compound	case	method	remark	silicon-chlorine distance in the activated complex (bond being broken) [Å]	magnitude of the imaginary vibrational wavenumber at the saddle point, slab kept rigid [1/cm]	net Bader charge of the adsorbate at the transition state [e]	ZPVE correction to the forward barrier height [eV]
reaction Si2Cl6* → SiCl2SiCl3* + Cl* on Si-terminated IrSi(011) (axes b < a < c) precovered with 2.5 CH2CHCH2 per nm²	lateral cell area: 1.57 nm²	rev-vdW-DF2	the barrier may be too high, as the path starts above the reactants' lowest state	2.13	98	-0.30	-0.03
SiCl$_4$* → SiCl$_3$* + Cl* on Si-terminated NiSi$_2$(111) with 13.0 Si/nm² preadsorbed	lateral cell area: 1.15 nm²	rev-vdW-DF2	the saddle is mainly another motion than the bond's breaking	2.15	32	-0.43	-0.03